Simulation summary

(0001) face of wurtzite-structure ZnO after hydroxylation, carrying 5.6 OH bridges per nm², surface Zn atom (bonded to 4 O, and to Cl of the adsorbate; 1.2 Å below the adsorbate-free surface's top heavy atom; one of 2 alike) beside reacted Cl2 (split into Cl (on Zn) and Cl (on O and Zn)), coverage 0.92 per nm² / HSE06 ΔSCF on r²SCAN+rVV10 geometries (remark: its lab check passed, but had no case like this; the slab has an unscreened polarization field; the slab's own field lowers the top's lines by roughly 0.2 eV against the substrate's; other products may be lower) / core-level Zn 2p3/2 binding-energy shift (relative to the substrate's own line): 0.23 eV